Crystal, Space group, Theory, Result
RbCrOsO6, P312, r2SCAN shifted to the HSE06 gap, refractive index at 589 nm (across c) 2.26; refractive index at 589 nm (along c) 2.20
KFe(SO₅)(SO₄), "P2₁/m, #11", r2SCAN+U shifted to the HSE06 gap, refractive index at 589 nm (at 3° from b) 1.64; refractive index at 589 nm (at 25° from a) 1.67; refractive index at 589 nm (at 24° from c) 1.90